Simulation summary

Formula & Symmetry & Theory & Remark & Result \\
\hline
cubic intermetallic ScPtCuAl & F-43m, cubic & r2SCAN & - & volume 15.4 Å³ per atom \\
brannerite-type ZnV$_{2}$O$_{6}$ & - & r2SCAN & doubtful & hole mass (harmonic mean over directions) 1.258 m_e \\